Calculated properties

Compound  Symmetry  Case  Theory  Remark  Result
B1 YN  -  +2.25% shear deformation between [001] and [110]  SevenNet-l3i5 (machine-learned potential)  -  ΔE vs. the undeformed cell 2.635 meV/atom; shear stress 2.519 GPa
Ag6TeO6  R-3  -  EV93  -  directionally averaged hole effective mass (harmonic mean) 1.480 mₑ
CsPbBr3  Cmcm  uniaxial [100] strain of +2%  r²SCAN  -  calculated electronic band gap 3.04 eV
K2NbBr2I4  I4/mmm  -  vdW-DF3-opt2  -  volume per atom 35.9 Å³ per atom
MnAl6Sn2  P-62m  -  r²SCAN  -  bulk modulus 71 GPa
PtCoCu6  P4/mmm  biaxially strained by +0.8% in the (001) plane  LDA  -  magnetic moment per atom 0.17 μ_B/atom
Ni2AgPb  Fm-3m  -  r²SCAN  -  bulk modulus 134 GPa
Ti8Ru3Ag  P4/mmm  -  GGA-PBEsol  -  C33 213.8 GPa; C44 85.33 GPa; ν_VRH 0.285; longitudinal sound velocity vl (polycrystalline) 6.080 km/s; vt (polycrystal) 3.334 km/s; Debye temperature ΘD from the average sound velocity 445.9 K
NbFe2  Fd-3m  FM ordering  GGA-PBEsol  -  N(E) within ~0.2 eV of EF 1.367 states/eV per atom; spin polarization ratio near the Fermi energy -2.87 %; largest atomic spin magnetic moment 0.980 μB
C16H48Ge4Tl2P2  P-1  -  evGW0@r2SCAN  -  calculated electronic band gap 5.54 eV
YSc2As3  I4/mmm  -  LDA  doubtful: it includes the strain energy of another functional's geometry  formation energy per atom -1.45 eV/atom
CoCuSb  F-43m  -  r2SCAN+rVV10  -  N(E) within ~0.2 eV of EF 0.876 states/eV per atom; Fermi velocity averaged over the Fermi surface 4.637 10⁵ m/s
CO2-I  -  -  LDA  -  electron effective mass 1.60 mₑ
C2H10N2OSe3W  P2_1/c  -  HSE06+D3  -  average Se-site bond length (first coordination sphere) 2.431 Å
Mn2Au4Ni3  C2/m  -  PET-OMat-S (machine-learned potential)  -  bulk modulus 136 GPa
NaSr2Ca2B3N6  Fmmm  -  rev-vdW-DF2  -  directionally averaged hole effective mass (harmonic mean) 0.753 mₑ
Th4N2Bi2SO  C222  +1.5% biaxial strain in the (100) plane, other dimensions held  HSE06  -  calculated electronic band gap 0.62 eV
SrCaSb4O8  Cm  -  DD-RSH-CAM  -  calculated electronic band gap 4.66 eV
GdNb2Al4  I4/mmm  -  HSE06  -  calculated electronic band gap 0.00 eV
Ca3Mg3In2Ga  P-62m  -  r²SCAN  -  lattice parameter along the a axis 7.989 Å; c 4.283 Å; calculated density 3.454 g cm⁻³; average nearest-neighbor distance 3.042 Å
MnTiSb2  P-3m1  in the MnHfSb2 lattice  r²SCAN  -  N(E) within ~0.2 eV of EF 0.383 states/eV per atom; Fermi velocity averaged over the Fermi surface 4.090 10⁵ m/s; spin polarization ratio near the Fermi energy -0.33 %; Hill-averaged shear modulus GH 37.35 GPa; E_Hill 90.48 GPa; C11 93.99 GPa
PtCu6In  P-6m2  at 7.5 GPa  GGA-PBEsol  -  volume per atom 12.4 Å³ per atom
Mn5Co  Amm2  -  r²SCAN  -  volume per atom 10.3 Å³ per atom
ScIr2Al  Fm-3m  -  LDA  -  bulk modulus 226 GPa